With PBEsol, we obtain for Ba₆Na₂CdIn₃ [Immm, No. 71] an average distance from Na to its 8 nearest neighbors of 3.727 Å.